Simulation summary

rev-vdW-DF2 run on Mg3Cd2ZnTe6 (P-4m2) finished: effective mass of electrons = 0.09 mₑ
DFT-PBEsol run on La2NiO2 (lanthanum nickel oxide) (I4/mmm, tetragonal) finished: maximum zone-centre vibrational frequency of the computational cell = 534.7 cm⁻¹
HISS+SOC run on K2CaPbO4 (potassium calcium lead oxide) (P2/m, monoclinic) finished: effective mass of electrons = 0.39 mₑ
TM run on NaCu2Ag3Cl6 (sodium copper silver chloride) (C2, monoclinic) (remark: doubtful: it includes the strain energy of another functional's geometry) finished: ΔH_mix relative to CuAgCl2 (P-4m2) and NaAgCl2 (P-4m2) = 1.481 meV/atom